DFT results

BeMg4Se5 (I-4) by r2SCAN -> lowest ω_opt(Γ) (< 0 if imaginary) 92.02 cm^-1, average high-frequency dielectric constant 4.517, directionally averaged long-wavelength refractive index 2.125, optical birefringence (extraordinary minus ordinary) 0.002